We ran r²SCAN on Ca2AgC [Cmcm, orthorhombic] and found that its formation energy is 0.18 eV/atom. We ran WC on ordered SrTe1.5Se1.5 [Cm, monoclinic] and found that its formation energy is -0.96 eV/atom. We ran r²SCAN on PuZnGa [Imma, orthorhombic] and found that its formation energy is -0.46 eV/atom. When Mg8N4H3F [R-3m, rhombohedral] is calculated with WC (remark: doubtful: it includes the strain energy of another functional's geometry), the formation energy is -0.88 eV/atom.